We ran r2SCAN meta-GGA on Ni2GeO6 (C2/m) and found that its calculated energy gap is 1.44 eV.